First-principles data

Pd₂W (space group I4/mmm) was studied in TM, where its cell volume per atom equals 15.0 Å^3/atom.
Within PET-OMat-S (machine-learned potential), IrMo₂Si₃ (space group P4/mmm) (remark: without LO-TO splitting) is found to have an ω_max(Γ) of 334 cm^-1.
SnZn3SSe3 (space group P3m1) was studied in LAK, where its computed minimum direct band gap equals 1.334 eV.
CuCoTi (space group Cmcm) was studied in BEEF-vdW, where its formation enthalpy equals -0.24 eV atom⁻¹.
Within GGA-PBEsol, InZnZr₂Sc₈ (space group I4/mmm) is found to have a cell volume per atom of 22.1 Å^3/atom.
Within PET-OMat-S (machine-learned potential), La2PtCuGe2 (space group P-6m2) is found to have a cell volume per atom of 22.7 Å^3/atom.
Within GGA-PBEsol, HfNi6Al (space group P-6m2) is found to have a cell volume per atom of 11.8 Å^3/atom.
AgYBaSTe₂ (space group Cmcm) was studied in GGA-PBEsol, where its formation enthalpy equals -1.42 eV atom⁻¹.
Within r²SCAN, TaLa₂KS₄O₂ (space group P1̄) is found to have a cell volume per atom of 23.0 Å^3/atom.
ordered Ag₂Si₀.₅Ge₀.₅Se₀.₅S₂.₅ (space group Cm) was studied in r²SCAN, where its formation enthalpy equals -0.36 eV atom⁻¹.
CuAu-ordered AlCuSe₂ was studied in LDA, where its energy difference ΔE with respect to the I4̄2d phase equals 62.71 meV/atom.
Sn₂ZnO₅ (space group Cmcm) was studied in LDA (remark: doubtful: it includes the strain energy of another functional's geometry), where its formation enthalpy equals -1.72 eV atom⁻¹.